rev-vdW-DF2 gives solid Os(C10H22N2)O2 (C10H22N2 has SMILES CC(C)(C)[N-]CC[N-]C(C)(C)C) (molecular crystal, space group Pbcn, 4 formula units per primitive cell) (remark: this method missed its lab check on differences between like compounds; melting and decomposition are ignored; this method overstates metal-organics' vapor pressures, on average over tenfold; this functional's sublimation energies depend on the pseudopotentials) a log10 of the vapor pressure in Pa (25 °C) of -3.7, a log10 of the vapor pressure in Pa (100 °C) of 0.3, a log10 of the vapor pressure in Pa (150 °C) of 2.2, a log10 of the vapor pressure in Pa (200 °C) of 3.6 and a sublimation temperature at a vapor pressure of 1 Torr of 421 K.